Task: estimate the HSE06 hybrid DFT result for As$_{N}$ in cubic BN (charge +2) (remark: rough, as its electronic state depends on the k-points; the force constants are rough).
Answer: on-site IFC of As (softest axis) 21.0 eV/Å², on-site force constant of As along the intermediate principal axis 46.0 eV/Å² and largest eigenvalue of the on-site force-constant matrix of As 46.0 eV/Å²